Calculated properties

formula & space group & system & theory & remark & result \\
\hline
CoSi & P2$_{1}$3, no. 198 & B20 structure, in shear on (001) along [010], other stresses relaxed & DFT-PBEsol & the same calculation in r2SCAN missed its lab check & ideal shear strength (first peak of the true stress) 16.0 GPa \\
AlN & P6$_{3}$mc, no. 186 & ordered alloy with Bi substituting for 1 of 8 N atoms, wurtzite structure, neutral Al8N7Bi cell of symmetry P3m1, in shear on (10-10) along [-12-10], other stresses relaxed & HSE06 on r²SCAN geometries & not checked against measurements; earlier instabilities weren't tested & ideal shear strength (estimated at r2SCAN's peak strain) 8.72 GPa \\
PtAl$_{2}$ & Fm$\bar{3}$m, no. 225 & fluorite-type structure, in shear on (111) along [11-2], other stresses relaxed & DFT-PBEsol & the same calculation in r2SCAN missed its lab check; in r2SCAN an instability sets in before the peak & ideal shear strength (first peak of the true stress) 10.1 GPa \\
CuZn & Pm$\bar{3}$m, no. 221 & in shear on (110) along [1-11], other stresses relaxed & DFT (r2SCAN) & this method missed its lab check; so low a stress is rough, and there may be a later peak & ideal shear strength (first peak of the true stress) 0.70 GPa; ratio of the ideal strength to the shear modulus 0.060 \\
AlAs & F$\bar{4}$3m, no. 216 & under a constant hydrostatic pressure of 8 GPa, in shear on (111) along [11-2], other stresses relaxed, stress and strain counted from the hydrostatic state & DFT (r2SCAN) & not checked against measurements & ideal shear strength (first peak of the true stress) 4.94 GPa; engineering shear strain at the peak stress 31.5 % \\
RuO$_{2}$ & P4$_{2}$/mnm, no. 136 & rutile-type structure, in shear on (001) along [010], other stresses relaxed & DFT-PBEsol & the same calculation in r2SCAN missed its lab check & ideal shear strength (first peak of the true stress) 32.7 GPa \\
NbAl$_{3}$ & I4/mmm, no. 139 & D022 structure, in shear on (010) along [100], other stresses relaxed & DFT-PBEsol & the same calculation in r2SCAN missed its lab check & ideal shear strength (first peak of the true stress) 25.0 GPa \\